ScMnPt6 (P4/mmm) | DFT (r2SCAN) | resistivity times mean free path along worst axis: 10.2 ×10⁻¹⁶ Ω m² | spin polarisation of current: 9 %
intermetallic Ir2MoIn (P4/mmm) | DFT (r2SCAN) | field gradient Vzz (Mo): 1.53 ×10²¹ V/m² | field gradient's asymmetry (Mo): 0.00 | quadrupole coupling size (Mo): 0.815 MHz | highest NQR line (Mo): 0.244 MHz | field gradient Vzz (In): -5.64 ×10²¹ V/m² | field gradient's asymmetry (In): 0.00
scandium selenide Sc2Se3 (C2/c) | r²SCAN shifted to the HSE06 gap | calculated onset above band gap: 0.65 eV | onset of direct absorption at 10 per μm: 2.50 eV | direct absorption at 589 nm: 1.6 per μm | efficiency of an ideal solar cell 0.5 μm thick by direct absorption: 13.4 %
C12H32O22Yb2 (P-1) | hybrid DFT (HSE06) | calculated band gap: 4.90 eV
intermetallic EuCdPb (P63mc) | DFT (r2SCAN) | permittivity at 633 nm (ε1): 16 | permittivity at 633 nm (ε2): 38
Fr2CeF6 (P-3m1) | r²SCAN+U | volume: 21.9 Å³/atom
cesium americium chloride CsAmCl6 (R-3m) | r²SCAN+rVV10 | formation energy: -1.80 eV/atom
strontium tin silicide SrSnSi (C2/m) | DFT (r2SCAN) | mean Bader charge (Sr): 1.36 e | mean Bader charge (Sn): -0.49 e | mean Bader charge (Si): -0.87 e
CsMnPO3F3 (P21) | r²SCAN+U | electron density of states mass: 15 m_e | effective density of conduction states at 300 K: 1.5e+21 per cm³ | distance to the next conduction band of its spin: 0.03 eV | hole mass: 10 m_e | hole density of states mass: 8.6 m_e | effective density of valence states at 300 K: 6.3e+20 per cm³
intermetallic TiCu3Zn4 (P4/mmm) | DFT (r2SCAN) | states at the Fermi level: 0.35 per eV per atom
Ag4NiF6 (P4/mnc) | r²SCAN+U | site moments (Ni): 1.72 μB
intermetallic Co3Ni4Pt4 (Immm) | DFT (r2SCAN) | plasma frequency: 5.46 eV | rms Fermi velocity: 3.94 ×10⁵ m/s | resistivity times mean free path: 8.99 ×10⁻¹⁶ Ω m² | lowest plasma frequency: 4.71 eV | highest plasma frequency: 6.66 eV | resistivity times mean free path along best axis: 5.58 ×10⁻¹⁶ Ω m²
intermetallic BaMg12Au6 (R-3m) | DFT (r2SCAN) | absorption of a small sphere in water (400 to 700 nm): 17 μm²/μm³ | absorption of a small sphere in water (700 to 1350 nm): 3.4 μm²/μm³
rubidium scandium zirconium selenide Rb3Sc3ZrSe8 (R-3m) | r²SCAN+rVV10 | electron density of states mass: 0.79 m_e | effective density of conduction states at 300 K: 1.8e+19 per cm³ | distance to the next conduction band: 0.10 eV | hole mass: 0.57 m_e | hole density of states mass: 1.5 m_e | effective density of valence states at 300 K: 4.7e+19 per cm³
calcium copper silicide CaCuSi2 (Cmcm) | DFT (r2SCAN) | formation energy: -0.42 eV/atom
niobium sulfide Nb2S3 (P21/m) | hybrid DFT (HSE06) | sizes of the largest moments within atomic spheres (Nb): 0.14 μB
VPd12Au3 (P4/mmm) | DFT (r2SCAN) | net magnetic moment: 0.00 μB/atom
BaSr2In2 (P4/mbm) | DFT (r2SCAN) | quadrupole coupling size (Sr): 38.4 MHz | highest NQR line (Sr): 6.37 MHz | field gradient Vzz (In): 9.74 ×10²¹ V/m² | field gradient's asymmetry (In): 0.77 | quadrupole coupling size (In): 182 MHz | highest NQR line (In): 28.8 MHz
TiRh5 (Cmmm) | DFT (r2SCAN) | bulk modulus: 259 GPa
Pb2SiO4 (P-1) | DFT (r2SCAN) | formation energy: -2.05 eV/atom; vs measured: Pb2SiO4 (phase not stated): formation enthalpy = -1309 kJ/mol (298.16 K, crystalline)
magnesium gold oxide MgAuO2 (P-1) | r²SCAN shifted to the HSE06 gap | refractive index at 589 nm (at 35° from a): 2.19 | refractive index at 589 nm (at 33° from b): 2.55 | refractive index at 589 nm (at 33° from c): 2.78
intermetallic Nb2Co3Ga2 (R3m) | DFT (r2SCAN) | shear modulus: 95.6 GPa | Young's modulus: 245 GPa | Poisson ratio: 0.28 | density: 8.53 g/cm³ | hydrostatic bulk modulus: 187 GPa | universal anisotropy index: 0.06
Sr2YCu2AlO7 (Ima2) | DFT (r2SCAN) | elastic constant (C11): 173 GPa | elastic constant (C12): 74.4 GPa | elastic constant (C13): 70.9 GPa | elastic constant (C22): 252 GPa | elastic constant (C23): 89.9 GPa | elastic constant (C33): 277 GPa
Na4Li5(BO3)3 (C2/c) | DFT (r2SCAN) | mean electron effective mass: 0.61 m_e
BaCa2MnSe4 (Cmcm) | r²SCAN+rVV10 | mean Bader charge (Ba): 1.47 e | mean Bader charge (Ca): 1.50 e | mean Bader charge (Mn): 1.04 e | mean Bader charge (Se): -1.38 e
intermetallic Ti2Fe (I4/mmm) | DFT (r2SCAN) | density: 5.81 g/cm³
potassium barium uranium fluoride K2BaUF8 (I-4m2) | r²SCAN+U | nearest neighbours (U–F): 2.31 Å | nearest neighbours (Ba–F): 2.66 Å | nearest neighbours (K–F): 2.69 Å
barium aluminum arsenide Ba3AlAs3 (Cmce) | hybrid DFT (HSE06) | calculated band gap: 1.25 eV
K2UW2O10 (Pnma) | r²SCAN shifted to the HSE06 gap | refractive index at 589 nm (along a): 1.97 | refractive index at 589 nm (along b): 2.00 | refractive index at 589 nm (along c): 2.01
intermetallic Rh5PdGa6 (Immm) | DFT (r2SCAN) | states at the Fermi level per eV per atom of its element (Rh 4d): 0.66 | states at the Fermi level per eV per atom of its element (Pd 4d): 0.40 | states at the Fermi level per eV per atom of its element (Ga 4s): 0.074 | states at the Fermi level per eV per atom of its element (Ga 4p): 0.24
intermetallic Ti2NbIn2 (C2/m) | DFT (r2SCAN) | formation energy: -0.14 eV/atom
Ba4Sb2O (P21/m) | r²SCAN+rVV10 | hole mass (at 10° from c): 0.33 m_e | hole mass (along b): 1.5 m_e | hole mass (at 10° from the normal to the bc plane): 4.1 m_e